DFT results

Ga$_{7}$AlSb$_{8}$ in F-43m, #216; r²SCAN+rVV10; mean electron mass: 0.05 electron masses